First-principles data

formula; space group; system; method; remark; result
Ac2GeI2; R-3m, No. 166; substitutional arsenic impurity at the germanium site, on 1 of 7 sublattice sites; rev-vdW-DF2; doubtful; "net spin moment of the cell 0.435 μB; largest spin moment on one atom 0.009 μB"
Co3C2Se2O10; C2/m, No. 12; neutral missing cobalt atom (site 2 of 2), 34-atom simulation cell; AM05; doubtful: the moment doesn't fit the electron count, so bands are partly filled on this k-mesh; "net spin moment of the cell 14.52 μB; largest spin moment on one atom 2.566 μB"
magnesium sulfide; P63mc, No. 186; substitutional phosphorus impurity at the sulfur site (site 2 of 3), on 1 of 24 sublattice sites; r2SCAN; -; "net spin moment of the cell 1 μB; largest spin moment on one atom 0.328 μB"
MgLa2SnO6; R-3; Hf substituting for La, 1 in 6; TASK; -; "net spin moment of the cell 1 μB; largest spin moment on one atom 0.360 μB"
TiGeO4; Cmmm, No. 65; neutral hydrogen interstitial, 24-atom simulation cell; MS-PBEl; doubtful; "net spin moment of the cell 0.001 μB; largest spin moment on one atom 0.001 μB"
Ga2Al3BAs6; Cm, No. 8; neutral gallium self-interstitial, 72-atom simulation cell; r2SCAN+D3(BJ); -; "net spin moment of the cell 1 μB; largest spin moment on one atom 0.080 μB"
La2Cl5At; Pm, No. 6; neutral missing chlorine atom (site 5 of 5), 32-atom simulation cell; r2SCAN; -; "net spin moment of the cell 1 μB; largest spin moment on one atom 0.167 μB"
Ba2UCu2S5; C2/m; neutral Cu-on-S antisite (site 1 of 3), 30-atom cell; PBEsol; -; "net spin moment of the cell 7 μB; largest spin moment on one atom 1.911 μB"
Fr2PtH4; I4/mmm, No. 139; neutral missing hydrogen atom, 28-atom simulation cell; r2SCAN+rVV10; -; "net spin moment of the cell 1 μB; largest spin moment on one atom 0.119 μB"
LuGaB2O6; R-3, No. 148; substitutional nitrogen impurity at the oxygen site, 8.33% N doping; PBEsol; -; "net spin moment of the cell 1 μB; largest spin moment on one atom 0.459 μB"
tetragonal SrTiO3; I4/mcm; Bi substituting for Ti, 1 in 8; PBEsol; doubtful; "net spin moment of the cell 0.107 μB; largest spin moment on one atom 0.017 μB"
Ba3NiO4; R-3c, No. 167; substitutional arsenic impurity at the oxygen site (next to 1 Ni), on 1 of 16 sublattice sites; r2SCAN; -; "net spin moment of the cell 7 μB; largest spin moment on one atom 1.411 μB"
ordered Hf0.5Zr0.5O2; I41md, No. 109; substitutional scandium impurity at the hafnium site, on 1 of 4 sublattice sites; DD-r2SCANH; -; net spin moment of the cell 1 μB
ordered ZnS0.4Se0.6; Cm, No. 8; substitutional gallium impurity at the zinc site (site 3 of 3), on 1 of 15 sublattice sites; PBEsol; doubtful: the moment doesn't fit the electron count, so bands are partly filled on this k-mesh; "net spin moment of the cell 0.555 μB; largest spin moment on one atom 0.127 μB"
wurtzite-derived Mg2PN3; -; substitutional gallium impurity at the phosphorus site, on 1 of 6 sublattice sites; mBEEF; -; "net spin moment of the cell 2 μB; largest spin moment on one atom 0.369 μB"
orthorhombic magnesium metasilicate perovskite; -; substitutional copper impurity at the magnesium site, on 1 of 8 sublattice sites; PBEsol; -; "net spin moment of the cell 1 μB; largest spin moment on one atom 0.607 μB"
scheelite-type ScVO4; I41/a; Se substituting for V, 1 in 8; PBEsol; -; "net spin moment of the cell 1 μB; largest spin moment on one atom 0.164 μB"
ordered GaSe0.25S0.75; C2/m, No. 12; substitutional lead impurity at the gallium site (site 4 of 4), on 1 of 24 sublattice sites; r2SCAN+rVV10; -; "net spin moment of the cell 1 μB; largest spin moment on one atom 0.147 μB"
GaAlTeSe; P3m1; neutral Se-on-Ga antisite (next to 1 Al and 3 Te), 48-atom cell; rVV10; doubtful: the moment doesn't fit the electron count, so bands are partly filled on this k-mesh; "net spin moment of the cell 0.599 μB; largest spin moment on one atom 0.126 μB"
CuC2N3; Cmcm; Pt substituting for Cu, 1 in 6; HSE06+D3(BJ); doubtful; "net spin moment of the cell 0.500 μB; largest spin moment on one atom 0.235 μB"
YClBr2; C2/m, No. 12; substitutional selenium impurity at the bromine site, on 1 of 16 sublattice sites; rVV10; -; "net spin moment of the cell 1 μB; largest spin moment on one atom 0.636 μB"
lanthanum vanadate; P21/c, No. 14; substitutional calcium impurity at the lanthanum site, on 1 of 4 sublattice sites; rMS-RPBEl; -; "net spin moment of the cell 0.999 μB; largest spin moment on one atom 0.168 μB"
Ga4Al3P2As5; Cm, No. 8; neutral missing arsenic atom (site 5 of 5), 42-atom simulation cell; r2SCAN+D3(BJ)-ATM; -; "net spin moment of the cell 1 μB; largest spin moment on one atom 0.139 μB"
Li3BiO4; P2/c, No. 13; substitutional fluorine impurity at the oxygen site (6-fold site), 6.25% F doping; r2SCAN; -; "net spin moment of the cell 1 μB; largest spin moment on one atom 0.250 μB"
BiRhBr6; -; neutral Bi vacancy in a sheet, 32-atom cell; r2SCAN; -; "net spin moment of the cell 3 μB; largest spin moment on one atom 0.338 μB"
MgHfTi2O7; C2, No. 5; neutral titanium self-interstitial, 33-atom simulation cell; r2SCAN; doubtful: the cell isn't fully relaxed; "net spin moment of the cell 4 μB; largest spin moment on one atom 1.093 μB"
InGaN2; R3m; C substituting for N (next to 1 Ga and 3 In), 1 in 14; PBEsol; doubtful: the moment doesn't fit the electron count, so bands are partly filled on this k-mesh; "net spin moment of the cell 0.849 μB; largest spin moment on one atom 0.203 μB"
zinc-blende cadmium sulfide; -; substitutional iridium impurity at the cadmium site, on 1 of 16 sublattice sites; r2SCAN+rVV10; -; "net spin moment of the cell 3 μB; largest spin moment on one atom 1.563 μB"
In7GaSe4S4; P1; Br substituting for Se (site 1 of 4), 1 in 8; optB88-vdW; doubtful: the moment doesn't fit the electron count, so bands are partly filled on this k-mesh; "net spin moment of the cell 0.556 μB; largest spin moment on one atom 0.084 μB"
ordered In0.5Ga0.5As0.375Sb0.625; Pmm2, No. 25; substitutional tin impurity at the antimony site (site 2 of 5), on 1 of 10 sublattice sites; r2SCAN; doubtful; "net spin moment of the cell 0.111 μB; largest spin moment on one atom 0.012 μB"
ordered Ga0.5Al0.5Te0.375Se0.625; P3m1, No. 156; substitutional antimony impurity at the selenium site (site 2 of 5), on 1 of 20 sublattice sites; LDA; doubtful: the moment doesn't fit the electron count, so bands are partly filled on this k-mesh; "net spin moment of the cell 0.812 μB; largest spin moment on one atom 0.107 μB"
zircon-type scandium arsenate; -; substitutional silicon impurity at the arsenic site, 25% Si doping; r2SCAN; -; "net spin moment of the cell 1 μB; largest spin moment on one atom 0.197 μB"